Computed values

Li2InSn in F-43m was studied in PBE, where its volume equals 22 Å³ per atom.